amorphous In-Zn oxide (In:Zn = 1:2), In atom (bonded to 6 O; 2.78 Å from the defect) at interstitial H (charge -1; as a hydroxyl; nearest metals Zn at 2.5 Å, Zn at 2.7 Å, In at 2.8 Å, Zn at 2.8 Å and In at 3.1 Å) | DFT-r2SCAN (remark: not checked against measurements; a learned potential made the glass; it may ionize in a larger cell; metals trap two of the electrons, and in HSE06 such forms are almost never as stable as charge +1; includes a lasting rearrangement of the glass; without the cell's charged background, about 0.2 eV higher per unit of positive charge; with the core hole its sign may differ) | initial-state In 1s binding-energy shift (relative to its element's mean in the defect-free film): -0.02 eV | initial-state In 1s binding-energy shift (relative to the same atom without the defect): -0.04 eV
indium zinc oxide (amorphous, 1 In per 1 Zn), In atom (bonded to 5 O; 3.18 Å from the defect) at interstitial H (charge +1; as a hydroxyl; nearest metals Zn at 2.5 Å, Zn at 2.6 Å, Zn at 2.6 Å, In at 2.6 Å and In at 2.8 Å) | DFT-r2SCAN (remark: not checked against measurements; a learned potential made the glass; without the cell's charged background, about 0.2 eV higher per unit of positive charge; with the core hole its sign may differ) | initial-state In 1s binding-energy shift (relative to its element's mean in the defect-free film): 0.57 eV | initial-state In 1s binding-energy shift (relative to the same atom without the defect): 0.10 eV
amorphous In-Zn oxide (In:Zn = 1:3), In atom (bonded to 4 O; to 5 O without the defect; 3.96 Å from the defect) at an O vacancy (charge +2; the missing O was bonded to 1 In and 3 Zn; nearest metals Zn at 2.3 Å, In at 2.3 Å, Zn at 2.6 Å, Zn at 2.7 Å and Zn at 2.7 Å) | DFT-r2SCAN (remark: not checked against measurements; a learned potential made the glass; without the cell's charged background, about 0.2 eV higher per unit of positive charge; with the core hole its sign may differ) | initial-state In 1s binding-energy shift (relative to its element's mean in the defect-free film): 0.22 eV | initial-state In 1s binding-energy shift (relative to the same atom without the defect): 0.42 eV
amorphous In-Ga oxide (In:Ga = 1:5), In atom (with a share of the trapped electrons; neighbours O at 2.18, 2.19, 2.19, 2.21 and 2.53 Å; nearest metal In at 2.86 Å; 3.7 Å from the defect) at interstitial H (charge -1; as a hydroxyl; nearest metals Ga at 2.5 Å, Ga at 2.6 Å, Ga at 2.8 Å, Ga at 3.0 Å and Ga at 3.2 Å) | DFT-r2SCAN (remark: not checked against measurements; a learned potential made the glass; metals trap two of the electrons, and in HSE06 such forms are almost never as stable as charge +1; includes a lasting rearrangement of the glass; without the cell's charged background, about 0.2 eV higher per unit of positive charge; with the core hole its sign may differ) | initial-state In 1s binding-energy shift (relative to its element's mean in the defect-free film): 0.17 eV | initial-state In 1s binding-energy shift (relative to the same atom without the defect): -0.01 eV
indium zinc oxide (amorphous, 2 In per 1 Zn), In atom (with a share of the trapped electrons; neighbours O at 2.18, 2.19, 2.24 and 2.33 Å; nearest metal In at 3.14 Å; 2.86 Å from the defect) at interstitial H (charge -1; as a hydroxyl; nearest metals Zn at 2.3 Å, In at 2.5 Å, In at 2.7 Å, In at 2.8 Å and In at 2.9 Å) | DFT-r2SCAN (remark: not checked against measurements; a learned potential made the glass; it may ionize in a larger cell; metals trap two of the electrons, and in HSE06 such forms are almost never as stable as charge +1; without the cell's charged background, about 0.2 eV higher per unit of positive charge; with the core hole its sign may differ) | initial-state In 1s binding-energy shift (relative to its element's mean in the defect-free film): 0.57 eV | initial-state In 1s binding-energy shift (relative to the same atom without the defect): 0.15 eV
amorphous 4:1:1 indium-gallium-zinc oxide, In atom (bonded to 6 O; to 5 O without the defect; 2.52 Å from the defect) at interstitial H (charge +1; as a hydroxyl; nearest metals In at 2.5 Å, In at 2.5 Å, In at 2.8 Å, In at 3.0 Å and In at 3.3 Å) | DFT-r2SCAN (remark: not checked against measurements; a learned potential made the glass; without the cell's charged background, about 0.2 eV higher per unit of positive charge; with the core hole its sign may differ) | initial-state In 1s binding-energy shift (relative to its element's mean in the defect-free film): -0.06 eV | initial-state In 1s binding-energy shift (relative to the same atom without the defect): 0.35 eV
amorphous 4:2:3 indium-gallium-zinc oxide, In atom (bonded to 5 O; 2.95 Å from the defect) at an O vacancy holding one H (charge -1; as H on metal; the missing O was bonded to 1 In, 1 Ga and 2 Zn; nearest metals Ga at 1.7 Å, Zn at 1.9 Å, Zn at 1.9 Å, In at 2.6 Å and Ga at 3.2 Å) | DFT-r2SCAN (remark: not checked against measurements; a learned potential made the glass; metals trap two of the electrons, and in HSE06 such forms are almost never as stable as charge +1; without the cell's charged background, about 0.2 eV higher per unit of positive charge; with the core hole its sign may differ) | initial-state In 1s binding-energy shift (relative to its element's mean in the defect-free film): 0.15 eV | initial-state In 1s binding-energy shift (relative to the same atom without the defect): 0.02 eV
amorphous In-Ga-Zn oxide (In:Ga:Zn = 1:3:2), In atom (bonded to 6 O; 3.93 Å from the defect) at interstitial H (charge -1; as H on metal; nearest metals Zn at 1.8 Å, In at 2.0 Å, Zn at 2.0 Å, Ga at 3.1 Å and Zn at 3.6 Å) | DFT-r2SCAN (remark: not checked against measurements; a learned potential made the glass; usually not the lowest form at this charge; includes a lasting rearrangement of the glass; without the cell's charged background, about 0.2 eV higher per unit of positive charge; with the core hole its sign may differ) | initial-state In 1s binding-energy shift (relative to its element's mean in the defect-free film): 0.24 eV | initial-state In 1s binding-energy shift (relative to the same atom without the defect): -0.03 eV